formula	symmetry	theory	formation energy [eV/atom]
Fe2Ru3Ga	P4/mmm	r2SCAN	-0.1